Calculated properties

| crystal | space group | system | theory | remark | result |
|---|---|---|---|---|---|
| Tb3Mn3Ga2Si | P31m | Al substituting for Ga, 1 in 6 | SCAN+rVV10 | - | electronic density of states near the Fermi level (within about 0.4 eV) 1.240 states/eV per atom; spin polarization near the Fermi level -53.07 %; net magnetic moment of the simulation cell (spin only) 85.24 μB; maximum site-projected spin moment 5.951 μB |
| CaIrGaAl | R3m | (11-20) surface, 4.3 Å film | r²SCAN | - | WF 3.08 eV |
| trigonal CdCl6RbSb | P312, #149 | - | rSCAN | doubtful: it includes the strain energy of another functional's geometry | E_form -1.39 eV/atom |
| tetragonal In7MgSr2 | P-4m2, #115 | neutral Sr_Mg, periodic cell with 40 atoms | r²SCAN | - | mean radial displacement of the defect's first coordination shell (positive outward) 0.235 Å; largest displacement of a host atom 0.263 Å |
| V4Rh | C2/m | - | r²SCAN+SOC | doubtful: it includes the strain energy of another functional's geometry | E_form -0.25 eV/atom |
| (100)-oriented tetragonal BiCa2Pd2 surface | P4/mbm, #127 | thickness t = 11.6 Å | v2-sregTM | doubtful | electronic density of states near the Fermi level (within about 0.2 eV) 0.428 states/eV per atom |
| Y6AsSb5 | C2/m | (010) surface, 6.4 Å film | r²SCAN | - | calculated electronic band gap 0.00 eV |
| (11-20)-oriented trigonal FeINaO6 surface | P312, #149 | thickness t = 5.0 Å | vdW-DF2 | doubtful: it includes the strain energy of another functional's geometry | γ_surf 0.86 J/m^2 |